DFT results

CoFeBr6 (space group C2/m); r²SCAN+U+rVV10; electron mass (at 5° from c) 1.2 m_e; electron mass (at 5° from the normal to the bc plane) 5.0 m_e; electron mass (along b) 6.1 m_e
La2CuInSe4 (space group Cmcm); r²SCAN+rVV10; electron mass (along a) 0.38 m_e; electron mass (along b) 0.98 m_e
Bi2(SO4)3 (space group C2/c); r²SCAN; electron mass (at 2° from the normal to the ab plane) 1.7 m_e; electron mass (along b) 2.3 m_e; electron mass (at 2° from a) 5.3 m_e
Rb2K5Au3O2 (space group I4/mmm); r²SCAN; electron mass (in the ab plane) 0.38 m_e; electron mass (along c) 13 m_e
BaCu2MnCl8 (space group C2/m); r²SCAN+U+rVV10; electron mass (along b) 0.83 m_e; electron mass (at 6° from the normal to the bc plane) 3.0 m_e; electron mass (at 6° from c) 8.9 m_e
Cs2CaCdAs2 (space group P-4m2); r²SCAN+rVV10; electron mass (in the ab plane) 0.16 m_e; electron mass (along c) 0.37 m_e
Dy3(SeO3)4F (space group P63mc); r²SCAN; electron mass (in the ab plane) 21 m_e; electron mass (along c) 5.0 m_e
BaGaPaO5 (space group C2/c); r²SCAN; electron mass (at 4° from c) 19 m_e; electron mass (at 4° from the normal to the bc plane) 44 m_e
SrCo6O11 (space group P63/mmc); r²SCAN+U; electron mass (along c) 24 m_e
YRhTeO6 (space group P-31c); r²SCAN; electron mass (in the ab plane) 3.9 m_e; electron mass (along c) 9.8 m_e
NaGaSeS (space group Cc); r²SCAN+rVV10; electron mass (along b) 0.26 m_e; electron mass (at 12° from the normal to the bc plane) 0.28 m_e; electron mass (at 12° from c) 0.29 m_e
Sr6Mn5O15 (space group R32); r²SCAN+U; electron mass (in the ab plane) 6.6 m_e; electron mass (along c) 2.6 m_e
Sr4AlMoO8 (space group Cmmm); r²SCAN+U; electron mass (along a) 0.72 m_e; electron mass (along c) 1.1 m_e
C11H6AgNO4 (space group P-1); r²SCAN+rVV10; electron mass (at 2° from [110]) 3.9 m_e; electron mass (at 17° from [10−1]) 15 m_e; electron mass (at 12° from [1−11]) 33 m_e
CsSr2Br5 (space group Immm); r²SCAN+rVV10; electron mass (along a) 0.47 m_e; electron mass (along b) 0.61 m_e; electron mass (along c) 0.65 m_e
Ba2SI2 (space group R-3m); r²SCAN+rVV10; electron mass (in the ab plane) 0.59 m_e
C5H12GaN (space group P21/c); r²SCAN+rVV10; electron mass (along b) 0.68 m_e; electron mass (at 9° from c) 3.9 m_e; electron mass (at 9° from the normal to the bc plane) 15 m_e
MgMnAu2O6 (space group C2/c); r²SCAN+U; electron mass (at 2° from [101]) 2.0 m_e; electron mass (at 23° from c) 3.8 m_e; electron mass (along b) 11 m_e
Tl2HAsO4 (space group P1); r²SCAN; electron mass (at 26° from the normal to the ac plane) 0.38 m_e; electron mass (at 11° from the normal to the ab plane) 0.39 m_e; electron mass (at 6° from a) 0.63 m_e
AgTeO4 (space group Cccm); r²SCAN; electron mass (along c) 0.67 m_e; electron mass (along b) 5.4 m_e; electron mass (along a) 5.8 m_e
C4H4CuN3O3 (space group Pnma); r²SCAN+rVV10; electron mass (along a) 1.6 m_e; electron mass (along c) 1.8 m_e; electron mass (along b) 2.2 m_e
BiZn2ScO6 (space group R3); r²SCAN; electron mass (in the ab plane) 0.37 m_e; electron mass (along c) 0.42 m_e
wurtzite-stannite Cu2CdGeS4 (space group Pmn21); r²SCAN; electron mass (along c) 0.16 m_e; electron mass (along a) 0.18 m_e; electron mass (along b) 0.18 m_e
Sr4PbCeO8 (space group P2/m); r²SCAN; electron mass (along b) 0.54 m_e; electron mass (along a) 0.76 m_e; electron mass (along c) 5.0 m_e